Simulation summary

At the LAK on r2SCAN geometries level, an O atom (bonded to 1 In and 3 Zn; 2.79 Å from the defect) at an O vacancy with one H 4.0 Å away (charge -1; as H on metal; the missing O was bonded to 4 Zn; the metals nearest to the vacant site are In at 1.9 Å, Zn at 2.0 Å, Zn at 2.0 Å, Zn at 2.0 Å and In at 3.2 Å) in a-In-Zn-O (cation ratio In:Zn = 1:5) (remark: such values missed their lab check; a learned potential made the glass; it may ionize in a larger cell; metals trap two of the electrons, and in HSE06 such forms are almost never as stable as charge +1) shows a ¹⁷O NMR quadrupolar coupling parameter C_Q of -2.09 MHz.